First-principles data

With LDA, we obtain for FePd3Ni4 (Immm) a density of electronic states g(E) within roughly 0.2 eV on either side of the Fermi level of 1.305 states/eV per atom, a spin polarization ratio near the Fermi energy of -71.79 % and a largest local magnetic moment (spin contribution) of 3.069 μB.
With r2SCAN+D3(BJ), we obtain for TiSb$_{4}$ (Ibam) a ρ of 7.203 g/cm^3, a mean nearest-neighbor separation of 2.850 Å, a unit cell dimension a of 6.837 Å, a lattice parameter b of 12.60 Å, a length of lattice vector c of 5.727 Å and a mean distance between the antimony site and the 2 closest atoms of 2.859 Å.